Computed values

Q: What does r2SCAN give for La4Hf (space group R-3m) (P = 2 GPa) (remark: without LO-TO splitting)?
A: The highest Γ-point phonon frequency is 104 cm-1.

Q: What does HSE12s give for RbTlCuAuI4 (space group C2) (+1% [100] uniaxial strain, lateral dimensions fixed) (remark: without LO-TO splitting)?
A: The highest Γ-point phonon frequency is 238 cm-1.

Q: What does HSE06 give for W2N (space group R-3m) (at 8 GPa) (remark: without LO-TO splitting)?
A: The highest Γ-point phonon frequency is 692 cm-1.

Task: estimate the PBEsol result for Co3V2O8 (cobalt orthovanadate) (space group P-1) (remark: without LO-TO splitting).
Answer: highest Γ-point phonon frequency 836 cm-1

Task: estimate the PET-MAD-S 1.6 (machine-learned potential) result for ZrZn5 (space group Cmmm) (remark: without LO-TO splitting).
Answer: highest Γ-point phonon frequency 231 cm-1

Task: estimate the r2SCAN+rVV10 result for ZrW2S5Se (space group Cm) (P = 3 GPa) (remark: without LO-TO splitting).
Answer: highest Γ-point phonon frequency 436 cm-1

Q: What does PET-MAD-S 1.6 (machine-learned potential) give for Al4NP2As (space group Pmm2) (remark: without LO-TO splitting)?
A: The highest Γ-point phonon frequency is 559 cm-1.

Task: estimate the PBEsol result for ZnFe7N2 (space group I4/mmm) (remark: without LO-TO splitting).
Answer: highest Γ-point phonon frequency 731 cm-1

Q: What does MACE-MPA-0 (machine-learned potential) give for Zr4AlC2Sb (space group P-6m2) (remark: without LO-TO splitting)?
A: The highest Γ-point phonon frequency is 470 cm-1.

Task: estimate the SevenNet-l3i5 (machine-learned potential) result for Ga2SbBi (space group I-42d) (remark: without LO-TO splitting).
Answer: highest Γ-point phonon frequency 171 cm-1

Q: What does PET-OMAD-S (machine-learned potential) give for Zr2PtPdSi2 (space group Pmn21) (remark: without LO-TO splitting)?
A: The highest Γ-point phonon frequency is 365 cm-1.

Task: estimate the PBEsol result for KMgCuS2 (space group P2/c) ([001], [010] shear strain component = +1.5%) (remark: without LO-TO splitting).
Answer: highest Γ-point phonon frequency 420 cm-1

Q: What does MACE-MPA-0 (machine-learned potential) give for RuPdGaAl (space group F-43m) (remark: without LO-TO splitting)?
A: The highest Γ-point phonon frequency is 254 cm-1.

Q: What does PET-OMAD-S (machine-learned potential) give for Sc4SnC2Sb (space group P-6m2) (remark: without LO-TO splitting)?
A: The highest Γ-point phonon frequency is 504 cm-1.

Task: estimate the r2SCAN result for B2 titanium aluminide (remark: without LO-TO splitting).
Answer: highest Γ-point phonon frequency 330 cm-1

Q: What does PET-MAD-S 1.6 (machine-learned potential) give for ZnAlGaSe2STe (space group P1) (remark: without LO-TO splitting)?
A: The highest Γ-point phonon frequency is 397 cm-1.

Task: estimate the r2SCAN result for MgZn3Se3Te (space group Pmm2) (constrained to the CdZn3Se3Te lattice) (remark: without LO-TO splitting).
Answer: highest Γ-point phonon frequency 311 cm-1

Task: estimate the PBEsol result for Sc2PbZrO6 (space group R3) (remark: without LO-TO splitting).
Answer: highest Γ-point phonon frequency 659 cm-1

Task: estimate the PBEsol result for Lu2Al2GaN5 (space group R-3m) (-3.6% [1-100] uniaxial strain, lateral dimensions fixed) (remark: without LO-TO splitting).
Answer: highest Γ-point phonon frequency 737 cm-1

Q: What does PET-OMAD-S (machine-learned potential) give for Al4N3P (space group Cm) (remark: without LO-TO splitting)?
A: The highest Γ-point phonon frequency is 641 cm-1.

Task: estimate the SevenNet-0 (machine-learned potential) result for Rb3YCl6 (space group R-3) (constrained to the Rb3LaCl6 lattice) (remark: without LO-TO splitting).
Answer: highest Γ-point phonon frequency 239 cm-1

Task: estimate the PET-OMat-S (machine-learned potential) result for BaYPd2P2 (space group P-3m1) (remark: without LO-TO splitting).
Answer: highest Γ-point phonon frequency 287 cm-1

Q: What does r2SCAN give for Nb2MoO8 (space group P1) (+0.8% equibiaxial strain in (001)) (remark: without LO-TO splitting)?
A: The highest Γ-point phonon frequency is 957 cm-1.

Q: What does HSE06 give for hexagonal beryllium nitride (+2.4% equibiaxial strain in (0001), other strain components zero) (remark: without LO-TO splitting)?
A: The highest Γ-point phonon frequency is 1128 cm-1.

Task: estimate the r2SCAN result for Pd7Cd (space group Fm-3m) (+2.4% uniaxial strain along [110]) (remark: without LO-TO splitting).
Answer: highest Γ-point phonon frequency 218 cm-1

Q: What does PBEsol give for ilmenite-type zinc metatitanate (space group R-3) (-1.2% equibiaxial strain in (0001)) (remark: without LO-TO splitting)?
A: The highest Γ-point phonon frequency is 704 cm-1.

Task: estimate the r2SCAN result for half-Heusler ZrNiGe (space group F-43m) (-1.5% equibiaxial strain in (001)) (remark: without LO-TO splitting).
Answer: highest Γ-point phonon frequency 259 cm-1

Q: What does r2SCAN give for Bi3InO (space group Pm-3m) (remark: doubtful; without LO-TO splitting)?
A: The highest Γ-point phonon frequency is 62 cm-1.

Q: What does rVV10 give for Sn2S3Te (space group P3m1) (remark: without LO-TO splitting)?
A: The highest Γ-point phonon frequency is 303 cm-1.

Task: estimate the PBEsol result for TiNbGaC (space group P-3m1) (remark: without LO-TO splitting).
Answer: highest Γ-point phonon frequency 675 cm-1

Q: What does PBEsol give for ScCoFeGe2 (space group I-4m2) (-1.5% equibiaxial strain in (001)) (remark: without LO-TO splitting)?
A: The highest Γ-point phonon frequency is 350 cm-1.

Task: estimate the PET-OMAD-S (machine-learned potential) result for Ta5VN6 (space group P-6) (remark: without LO-TO splitting).
Answer: highest Γ-point phonon frequency 727 cm-1